DFT results

DFT (r2SCAN) run on Ca4GeSb (space group P4/mmm, tetragonal) finished: colour CIELAB (L*) = 62, colour CIELAB (a*) = -3, colour CIELAB (b*) = -4, colour CIELAB (C*) = 5